DFT results

compound  symmetry  case  theory  E_form [eV]
hexagonal ordered NiAs₀.₅Sb₀.₅  No. 187  neutral arsenic self-interstitial (Asᵢ), 32 atoms per supercell, pure elements as reference  DFT-PBEsol  2.92
Ga5AlP3As3  Pm  neutral As vacancy (site 2 of 3), 24-atom cell, from the pure elements  MACE-MPA-0 (machine-learned potential)  2.82
monoclinic Ge₂N₈Si₂SnZr  No. 6  neutral zirconium on the silicon site (Zr(Si)) (site 2 of 2), 28 atoms per supercell, pure elements as reference  DFT (LDA)  0.58
rhombohedral AlInMgO₄  No. 160  neutral oxygen vacancy (V(O)) (next to 3 Al), 28 atoms per supercell, pure elements as reference  DFT-PBEsol  6.28